Calculated properties

PBEsol run on a single Ru adatom on Ta(110) with Sb in a quarter of its top layer (remark: the same calculation in r2SCAN+rVV10 missed its lab check on metal adatoms; probably depends on the cell's size; the added element's arrangement is assumed) finished: Ead, free-atom reference (negative for exothermic adsorption) = -7.161 eV
RPBE run on Mo monomer on Rh(111) (remark: the same calculation in r2SCAN+rVV10 missed its lab check on metal adatoms) finished: Ead, free-atom reference (negative for exothermic adsorption) = -4.334 eV
r2SCAN+rVV10 run on Mo monomer on Pd(111) (remark: this method missed its lab check on metal adatoms; functionals disagree on its spin; the slab's magnetism may be an artefact) finished: Ead, free-atom reference (negative for exothermic adsorption) = -3.509 eV
PBEsol run on Ag monomer on Ir(111) (remark: the same calculation in r2SCAN+rVV10 missed its lab check on metal adatoms) finished: Ead, free-atom reference (negative for exothermic adsorption) = -2.863 eV
RPBE run on lone Ir atom adsorbed on W(110) with both in-plane lattice constants expanded by 3% (remark: the same calculation in r2SCAN+rVV10 missed its lab check on metal adatoms) finished: Ead, free-atom reference (negative for exothermic adsorption) = -7.126 eV
PBEsol run on single Pd adatom on 1 ML pseudomorphic Pd/Ru(0001) (remark: the same calculation in r2SCAN+rVV10 missed its lab check on metal adatoms; the added element's arrangement is assumed) finished: Ead, free-atom reference (negative for exothermic adsorption) = -3.082 eV
r2SCAN+rVV10 run on single Ru adatom on Cu(111) with Mg in a quarter of its top layer (remark: this method missed its lab check on metal adatoms; functionals disagree on its spin; the added element's arrangement is assumed) finished: Ead, free-atom reference (negative for exothermic adsorption) = -4.051 eV
r2SCAN+rVV10 run on one Ir adatom on Si(111):F (one F on each surface Si) (remark: this method missed its lab check on metal adatoms; it lies within the top layers, so is no ordinary adatom; may depend on the cell and k-mesh; an idealized termination) finished: Ead, free-atom reference (negative for exothermic adsorption) = -5.928 eV
HSE06+D3(BJ)//r2SCAN+rVV10 run on Ru adatom on bare MgO(100) (remark: the same calculation in r2SCAN+rVV10 missed its lab check on metal adatoms) finished: Ead, free-atom reference (negative for exothermic adsorption) = -1.296 eV
PBEsol run on a single Cu adatom on one layer of pseudomorphic Ru on Mo(110) (remark: the same calculation in r2SCAN+rVV10 missed its lab check on metal adatoms; the added element's arrangement is assumed) finished: Ead, free-atom reference (negative for exothermic adsorption) = -3.644 eV
rev-vdW-DF2 run on H adatom on bare TiN(100) (remark: not checked against measurements) finished: Ead, free-atom reference (negative for exothermic adsorption) = -2.175 eV
RPBE run on isolated Ru atom on pristine Pnma-NiSi(010) (b < a, c) (remark: the same calculation in r2SCAN+rVV10 missed its lab check on metal adatoms; the thin slab distorts; the surface is metastable, as it has a lower form) finished: Ead, free-atom reference (negative for exothermic adsorption) = -6.337 eV